DFT results

At the GGA-PBEsol level, TiTa3 (Immm) (at 8 GPa) shows a volume of 16.6 Å³ per atom.
According to HSE, Fe2Co (No. 139) (pressure: 4 GPa) has a volume of 11.7 Å³ per atom.